Computed values

ZnThPN (No. 166) / r2SCAN / average Bader charge of Th: 2.37 e / average Bader charge of Zn: 0.66 e / average Bader charge of P: -1.27 e / average Bader charge of N: -1.75 e
Bi3Au (No. 11) / r2SCAN+rVV10 / average Bader charge of Au: -0.70 e / average Bader charge of Bi: 0.23 e